Computed values

- subsurface interstitial C under the TiN(100) surface, 1.4 C atoms/nm², most stable site up to 2.15 Å deep: BEEF-vdW on rescaled rev-vdW-DF2 geometries (remark: the same calculation in rev-vdW-DF2 missed its lab check on pure metals; a host atom moved far off its site; reference state: run without spin, though it may be magnetic) energy referenced to carbon adsorbed on the surface -0.77 eV